compound; space group; theory; enthalpy of formation [eV atom⁻¹]
Ag2CdGeTe3Se; #8; MACE-MPA-0 (machine-learned potential); -0.24